Simulation summary

compound  case  method  remark  result
TiN(001)/a-SiO₂/TiN(001) stack with 1.7 extra O atoms per nm²  O atom (bonded to 2 Si at 1.64 to 1.76 Å and 1 Ti at 2.17 Å; 3.0 Å from the defect's centre; 2.1 Å into the amorphous SiO2 from the electrode's outer plane) at H on O's site (2.0 Å into the amorphous SiO2 from the electrode's outer plane) in a stack  r²SCAN ΔSCF  atoms' shifts narrowly missed their lab check; one small model of the interface; the shift's zero is unsure by a few tenths of an eV  O 1s CLS vs. the mean BE 3–5.5 Å from the metal in defect-free a-SiO₂ -0.01 eV
In-Ga-O in the amorphous phase (In:Ga at. ratio 1:1)  O atom (of those within 4 Å) whose 1s level changes most at interstitial H (charge -1)  LAK ΔSCF on r²SCAN geometries  not checked against measurements; a learned potential made the glass; without the cell's charged background, about 0.2 eV higher per unit of positive charge; some sites include a lasting rearrangement of the glass; most sites probably have a lower form  average O 1s chemical shift from the mean oxygen binding energy in the defect-free film (32 sites) -0.19 eV; ΔBE(O 1s) relative to the O mean in the defect-free film (min of 32 sites) -0.81 eV; maximum ΔEB(O 1s) over 32 sites, referenced to the mean for O in the defect-free film 0.59 eV; ΔEB(O 1s) relative to the O average in the defect-free film (mean of the 3 sites coordinated to 3 Ga) 0.23 eV; O 1s XPS binding energy shift from the oxygen average of the defect-free film, mean of the 7 sites coordinated to 2 In and 1 Ga -0.39 eV; O 1s XPS binding energy shift from the oxygen average of the defect-free film, mean of the 4 sites coordinated to 2 In and 2 Ga 0.09 eV
amorphous In-Ga-Zn-O (In:Ga:Zn = 3:1:1)  O atom (of those within 4 Å) whose 1s level changes most at an O vacancy (charge 0)  HSE06 ΔSCF on r²SCAN geometries  not checked against measurements; a learned potential made the glass; some sites may ionize in a larger cell; some sites aren't minima in HSE06; some sites include a lasting rearrangement of the glass  average O 1s chemical shift from the mean oxygen binding energy in the defect-free film (31 sites) 0.08 eV; ΔBE(O 1s) relative to the O mean in the defect-free film (min of 31 sites) -0.63 eV; maximum ΔEB(O 1s) over 31 sites, referenced to the mean for O in the defect-free film 0.78 eV; 1-sigma scatter of the oxygen 1s core-electron binding energy shift (ΔCEBE) across 31 sites 0.42 eV; O 1s XPS binding energy shift from the oxygen average of the defect-free film, mean of the 3 sites coordinated to 2 In and 1 Ga -0.01 eV; mean O 1s binding energy of the 3 sites bound to 2 In, 1 Ga and 1 Zn minus that of all O atoms in the defect-free film 0.30 eV
orthorhombic Hf₀.₅Zr₀.₅O₂ slab between the (111) surfaces of two TiN electrodes, with a further 5.6 O atoms per square nanometre  O atom (bonded to 3 Ti at 1.99 to 2.36 Å and 1 Hf at 2.10 Å; 2.2 Å from the defect's centre; 1.2 Å outside the electrode's outer plane that the polarization points towards) at interstitial F (2.4 Å into the orthorhombic Hf0.5Zr0.5O2 from the electrode's outer plane that the polarization points towards) in a stack  PBEsol ΔSCF on r²SCAN geometries  atoms' shifts narrowly missed their lab check; one small model of the interface; the oxide has a head-to-head domain wall  O 1s core-level shift relative to the same atom in the defect-free structure -0.66 eV; O 1s ΔBE, initial-state part (with defect minus without, same atom) -0.64 eV; O 1s ΔBE, final-state part (with defect minus without, same atom) -0.02 eV
amorphous In-Ga-Zn oxide (In:Ga:Zn = 2:1:2)  O atom (neighbours Ga at 1.88 Å (which has 5 O), Zn at 2.04 Å (4 O), In at 2.18 Å (4 O), In at 2.25 Å (6 O); 2.43 Å from the defect) at an O vacancy (charge +2; the missing O was bonded to 2 In and 1 Zn; nearest metals In at 1.7 Å, In at 2.4 Å, Zn at 2.8 Å, Ga at 3.1 Å and Zn at 3.5 Å)  LAK ΔSCF on r²SCAN geometries  not checked against measurements; a learned potential made the glass; without the cell's charged background, about 0.2 eV higher per unit of positive charge  O 1s BE shift vs. mean O BE of the defect-free film 0.75 eV
(001)Si/Si₄O₅N₂ structure  added O atom (bonded to 2 Si at 1.59 to 1.78 Å with an angle of 134°; 0.5 Å into the amorphous Si4O5N2 from the interface) at a Si dangling bond (backed by three Si, a model of the Pb1 centre) with added O (charge -1; 0.2 Å into the Si from the interface) in a stack  HSE06 ΔSCF  atoms' shifts narrowly missed their lab check; one small model of the interface  O 1s core-level shift with respect to the mean binding energy in the interior of a-Si₄O₅N₂ without the defect -3.14 eV
amorphous In-Ga-Zn-O (In:Ga:Zn = 5:1:6)  hydroxyl's O at interstitial H (charge +1)  LAK ΔSCF on r²SCAN geometries  a learned potential made the glass; without the cell's charged background, about 0.2 eV higher per unit of positive charge; some sites aren't minima in HSE06; some sites include a lasting rearrangement of the glass  average O 1s chemical shift from the mean oxygen binding energy in the defect-free film (30 sites) 1.71 eV; ΔBE(O 1s) relative to the O mean in the defect-free film (min of 30 sites) 0.91 eV; maximum ΔEB(O 1s) over 30 sites, referenced to the mean for O in the defect-free film 2.26 eV; O 1s XPS binding energy shift from the oxygen average of the defect-free film, mean of the 11 sites coordinated to 2 In and 1 Zn 1.66 eV; ΔEB(O 1s) relative to the O average in the defect-free film (mean of the 7 sites coordinated to 3 In) 1.73 eV; O 1s XPS binding energy shift from the oxygen average of the defect-free film, mean of the 8 sites coordinated to 1 In and 2 Zn 1.72 eV
1L MoS₂ covered by amorphous HfO₂  O atom (bonded to 2 Hf at 1.97 to 1.98 Å with an angle of 102°; 0.0 Å from the defect's centre; 1.2 Å into the amorphous HfO2 from the interface) at an O dangling bond (backed by two Hf) (charge -1; 1.2 Å into the amorphous HfO2 from the interface) in a stack  PBEsol ΔSCF on HSE06+D3(BJ) geometries  atoms' shifts narrowly missed their lab check; one small model of the interface  O 1s core-level shift with respect to the mean binding energy in the interior of a-HfO₂ without the defect -1.50 eV; oxygen 1s chemical shift excluding final-state screening, referred to the average photoemission line inside the amorphous HfO₂ film without the defect -1.24 eV; final-state relaxation component of the oxygen 1s photoemission shift from the average line inside the amorphous HfO₂ before the defect is introduced -0.26 eV